First-principles data

Compound & Space group & System & Theory & Remark & Mean electron effective mass [m_e] & lab value \\
\hline
AlGa2ScO6 & Cm & - & RPBE & - & 0.35 & - \\
Li2ZrSeO6 & R3 & - & PBEsol & - & 0.86 & - \\
Al4TeSeS2 & Pm & - & rSCAN & - & 0.50 & - \\
cubic GaP & - & - & PBE & doubtful & 0.10 & electron mass 0.25 m_e (n-type, cyclotron mass, B along [100], pulsed-field cyclotron resonance) \\
wolframite WNiO4 & - & +2.4% uniaxial strain along [100], other dimensions held & PBE & - & 0.96 & - \\
Cd5Se2Te3 & I-4m2 & at 2 GPa & PBE & - & 0.06 & - \\
Ga2SeS & R3m & - & LDA (VWN) & - & 0.13 & - \\
ZnSiN2 & R3m & - & r2SCAN & - & 0.24 & - \\